With PET-OMAD-S (machine-learned potential), we obtain for Sr2NbTiO6 (P4/mmm) (+1.5% biaxial strain in the (100) plane) an atomic volume of 12.7 A^3/atom.